[ωB97M-V/SMD//B3LYP-D4 with no outer waters] Rh(C3H4N2)(OH)(H2O)4²⁺ (aq), octahedral, singlet, ligand bound by 1 ring N, protonated at ring N; ligand, in any protonation state: imidazole: WBI(Rh–N_ring) = 0.51, Wiberg index for the rhodium–hydroxide bond = 0.60, lowest Rh–OH2 Wiberg bond index = 0.24, highest WBI among the Rh–H2O bonds = 0.34